{"compound": "Zr2GeS5Te", "space_group": "Cm", "method": "DFT (LDA)", "volume [Å^3/atom]": 23.0}
{"compound": "WNb2Mo3", "space_group": "Amm2", "method": "PET-MAD-S 1.6 (machine-learned potential)", "volume [Å^3/atom]": 16.5}